{"compound": "trigonal Ca2YS3", "space_group": "P-3m1, trigonal", "method": "mBEEF", "volume per atom [Å³/atom]": 22.7}
{"compound": "trigonal TlAlPAs", "space_group": "P3m1, trigonal", "method": "MACE-MPA-0 (machine-learned potential)", "second-order elastic constant C44 [GPa]": 18.95, "isotropic Poisson ratio (VRH)": 0.332, "isotropic aggregate V_P [km s⁻¹]": 4.134, "transverse elastic wave velocity in the polycrystal [km s⁻¹]": 2.074, "Debye temperature from elastic wave velocities [K]": 235.3}
{"compound": "ZrFeRhGa", "space_group": "F-43m", "system": "+1.5% biaxial strain in the (001) plane", "method": "DFT (r2SCAN)", "density of states within about 0.2 eV of the Fermi energy [states/eV per atom]": 0.104, "strain energy per atom [meV atom⁻¹]": 6.847, "average in-plane stress (tensile positive) [GPa]": 4.952}
{"compound": "hexagonal ordered BaAgAs0.5Sb0.5", "space_group": "P-6m2, hexagonal", "method": "DFT (r2SCAN)", "lowest optical phonon frequency at Γ (imaginary shown as negative) [cm^-1]": 58.89}